{"formula": "Al2CuIr", "case": "slab cut parallel to the (110) plane, roughly 8 Å in thickness, outermost Al sites occupied by Ta", "xc": "rSCAN", "work function [eV]": 4.42}
{"formula": "BiSb3Se2Te4", "sg": "Cm", "case": "two-dimensional crystal, 1L nanosheet", "xc": "DFT-LDA", "E_vac − E_CBM [eV]": 4.54}
{"formula": "Ba4O12Sn2TiZr", "sg": "I4/mmm", "xc": "DFT-LDA", "remark": "doubtful: it includes the strain energy of another functional's geometry", "mixing enthalpy with respect to P4/mmm Ba2TiSnO6 and P4/mmm Ba2ZrSnO6 [meV per atom]": -2.634}
{"formula": "MgTe (magnesium telluride)", "case": "slab cut parallel to the (10-10) plane, roughly 7 Å in thickness, outermost Te sites occupied by Se", "xc": "DFT (PBE)", "ionization potential (IP) [eV]": 5.61}
{"formula": "Ga8SSe5Te2", "case": "two-dimensional crystal", "xc": "DFT (PBEsol)", "effective mass of electrons [m0]": 0.18}
{"formula": "GeN4Si2", "sg": "Cc", "case": "Sb atom occupying a Si lattice site (site 1 of 2), site fraction 1/8", "xc": "DFT (PBE)", "theoretical largest spacing between adjacent energy levels near the Fermi level [eV]": 1.037, "theoretical energy gap between occupied and unoccupied states [eV]": 0.000}
{"formula": "ordered Sc0.5Ga0.5N(11-20) surface", "sg": "P3m1", "case": "6.7 Å thick", "xc": "DFT-LDA", "remark": "doubtful: it includes the strain energy of another functional's geometry", "surface energy γ [J m⁻²]": 1.60}
{"formula": "ilmenite-type lithium niobate(10-11) surface", "sg": "R-3", "case": "17.3 Å thick", "xc": "DFT (PBE)", "mean nearest-neighbour distance [angstrom]": 1.916, "film thickness (nucleus to nucleus) [angstrom]": 16.67, "shortest interatomic distance d_min [angstrom]": 1.769}
{"formula": "C6NbTa2Ti3", "sg": "C2/m", "xc": "DFT (PBE)", "volume [Å³/atom]": 10.7}
{"formula": "Al2C2TiV3", "sg": "P3m1", "case": "neutral Al antisite on the vanadium site (site 1 of 3), calculated in a cell of 32 atoms", "xc": "DFT (r2SCAN)", "electronic DOS in a window of about ±0.4 eV centered on the Fermi energy [states/eV per atom]": 0.471}
{"formula": "ZrAl3-type Pd3Tl", "xc": "DFT (PBE)", "electronic DOS in a window of about ±0.4 eV centered on the Fermi energy [states/eV per atom]": 0.436}
{"formula": "layered alpha-lithium aluminate", "case": "neutral H interstitial defect, calculated in a cell of 28 atoms", "xc": "PBE+D3(BJ)", "theoretical largest spacing between adjacent energy levels near the Fermi level [eV]": 2.800, "theoretical energy gap between occupied and unoccupied states [eV]": 1.721}
{"formula": "LiGaTe2 (lithium gallium telluride)", "sg": "R3m", "case": "Sn atom occupying a Ga lattice site, site fraction 1/7", "xc": "DFT (PBEsol)", "electronic DOS in a window of about ±0.4 eV centered on the Fermi energy [states/eV per atom]": 0.153}
{"formula": "As2In6P3Sb", "sg": "P31m", "xc": "PBEsol+D3(BJ)", "remark": "doubtful: it includes the strain energy of another functional's geometry", "mixing enthalpy with respect to P3m1 In2PAs and P3m1 In2PSb [meV per atom]": -1.491}
{"formula": "CGeSi2(100) surface", "sg": "Pmn21", "case": "10.0 Å thick", "xc": "DFT (PBE)", "surface energy γ [J m⁻²]": 0.45}
{"formula": "Pd2Se3S", "sg": "P21", "xc": "SCAN", "remark": "doubtful", "electronic DOS in a window of about ±0.4 eV centered on the Fermi energy [states/eV per atom]": 0.233}
{"formula": "ordered Ge0.5Si0.5O2", "sg": "Pc", "xc": "HSE06@PBE", "theoretical energy band gap [eV]": 5.89}
{"formula": "O4RuW(010) surface", "sg": "Cmmm", "case": "6.8 Å thick", "xc": "DFT (PBEsol)", "work function [eV]": 5.52}
{"formula": "orthorhombic palladium diselenide", "sg": "Pbca", "case": "neutral missing Se atom, in the selenium-rich limit, using a cell of 24 atoms", "xc": "rVV10", "formation energy E_f [eV]": 1.12}
{"formula": "B3 aluminum phosphide", "xc": "GFN1-xTB (tight binding)", "volume [Å³/atom]": 21.5}
{"formula": "K2TiF6", "sg": "P-3m1", "case": "neutral K vacancy, 27-atom cell", "xc": "DFT (r2SCAN)", "total spin moment per cell [μB]": 1, "maximum spin magnetic moment on a single atom [μB]": 0.103}
{"formula": "In3SbSe10Sn4", "sg": "Pm", "xc": "PET-OMat-S (machine-learned potential)", "formation energy per atom [eV atom⁻¹]": -0.40}
{"formula": "La2YAlO6", "sg": "R-3", "xc": "MACE-MPA-0 (machine-learned potential)", "G_VRH [GPa]": 51.35, "VRH Young's modulus [GPa]": 137.9, "single-crystal elastic constant C11 [GPa]": 258.5, "single-crystal elastic constant C12 [GPa]": 113.3, "single-crystal elastic constant C13 [GPa]": 82.86, "single-crystal elastic constant C33 [GPa]": 248.5}
{"formula": "NiAs-type chromium antimonide(10-10) surface", "case": "3.5 Å thick", "xc": "DFT (PBEsol)", "remark": "doubtful: it includes the strain energy of another functional's geometry", "surface energy γ [J m⁻²]": 1.15}